gaseous Ru(EtCp), name: (ethylcyclopentadienyl)ruthenium; ωB97M-V//ωB97X-D3(BJ); Ru 4d share of the orbital emptied by vertical ionization 60 %; C 2p share of the orbital emptied by vertical ionization 35 %; share of the orbital emptied by vertical ionization that lies outside the free atoms' occupied shells 5 %; root-mean-square radius of the orbital emptied by vertical ionization 1.7 Å